First-principles data

formula, symmetry, case, method, remark, energy of substitution [eV]
InBP2, R3m, "Se substituting for P (4-fold site), 1 in 14", PET-MAD-S 1.6 (machine-learned potential), -, -0.07
ZrTi2N3, "I4/mmm, no. 139", "Mo_Zr, 1 in 5", PET-MAD-S 1.6 (machine-learned potential), -, 2.96
Ti3PtSi4, "Pm, no. 6", "Zr_Ti (site 3 of 3), 1 in 12", DFT (LDA), doubtful: it includes the strain energy of another functional's geometry, -0.03
ordered AlP0.5As0.5, "R3m, no. 160", "Se_P, 1 in 7", PET-OMAD-S (machine-learned potential), -, -0.28
La3Ag4Sn4, "C2/m, no. 12", "Ba_La (6-fold site), 1 in 9", MACE-MPA-0 (machine-learned potential), -, 0.65
ordered GaP0.2As0.8, "Cm, no. 8", "Si_As (site 1 of 2), 1 in 12", DFT-r2SCAN, doubtful, 1.58
LiHg3, "P6_3/mmc, no. 194", "Mg_Li, under +1.2% of biaxial strain in the (0001) plane, 1 in 6", DFT-r2SCAN, doubtful: it includes the strain energy of another functional's geometry, 0.43
MnB2, "P6/mmm, no. 191", "Fe_Mn, 1 in 8", DFT-PBEsol, -, 0.72